Calculated properties

Sr3P4O13 (space group P-1) by hybrid DFT (HSE06) -> calculated band gap 7.3 eV
C$_{13}$H$_{11}$ClF$_2$N$_2$O$_3$ (space group P-1) by hybrid DFT (HSE06) -> calculated band gap 3.6 eV
Cs2K3NiAs2 (space group P63/mmc) by hybrid DFT (HSE06) -> calculated band gap 0.7 eV
GeNi$_2$Sn (space group Pbcm) by hybrid DFT (HSE06) -> calculated band gap 0.0 eV
CuMgRh$_2$ (space group P4/mmm) by DFT (r2SCAN) -> calculated band gap 0.0 eV
CN$_4$Si$_2$ (space group Aea2) by GW (G0W0@r²SCAN) -> calculated band gap 7.2 eV
AgGdInY (space group F-43m) by hybrid DFT (HSE06) -> calculated band gap 0.0 eV
Be$_2$SeTe (space group P-4m2) by hybrid DFT (HSE06) -> calculated band gap 2.6 eV